r²SCAN+D3(BJ) run on Hf₄S₂Se₈Zr in No. 156, neutral Zr self-interstitial, 45-atom simulation cell (remark: doubtful) finished: total magnetic moment per cell = 0.322 μB, maximum atom-resolved spin moment = 0.051 μB
r²SCAN+D3(BJ)-ATM run on HfO₆ScTa(100) in No. 102, film thickness 9.6 Å finished: theoretical band gap Eg = 4.2 eV
MS0 run on wurtzite InN, Li on the In site, 1 out of 18 finished: total magnetic moment per cell = 0.000 μB, maximum atom-resolved spin moment = 0.000 μB
hybrid DFT (HSE06) run on tetragonal Si₂Y, Ag on the Si site, Ag doping level: 25% finished: density of states within about 0.4 eV of the Fermi energy = 0.268 states/eV per atom
DFT (r2SCAN) run on Sn6Se5 in C2/m finished: average bond length from Se to its 6 closest atoms = 3.009 Å
HSEsol run on AlO₃Y(010) in No. 26, film thickness 11.3 Å finished: E_vac − E_VBM = 7.1 eV
hybrid DFT (HSE06) run on Sr5Ga2Al3Sn in P-6m2, Si substituting for Ga, 1 in 6 finished: density of states within about 0.4 eV of the Fermi energy = 0.265 states/eV per atom
DFT (r2SCAN) run on BrF₂HgRb(010) in No. 11, film thickness 9.7 Å finished: electron affinity = 3.5 eV
DFT (r2SCAN) run on Be₁₂W in No. 139, neutral Be vacancy (12-fold site), 52-site supercell, μ_W at the W-rich limit finished: E_f = 1.6 eV
DFT (r2SCAN) run on AlPd in No. 198, Cd on the Al site, 1 out of 16 finished: lattice parameter a = 4.888 Å, average of the 7 shortest interatomic distances from the doping site = 2.718 Å, change in cell volume per atom = 1.444 %
r²SCAN+SOC run on YPt5Al2 in I4/mmm, (100) surface, 8.1 Å film (remark: doubtful: it includes the strain energy of another functional's geometry) finished: surface energy per unit area = 1.8 J/m^2
hybrid DFT (HSE06) run on Ru5Rh, (100) film, about 12 Å thick ({10-11} on the underlying hexagonal axes), with Ni for the outermost Ru finished: density of states within about 0.2 eV of the Fermi energy = 0.847 states/eV per atom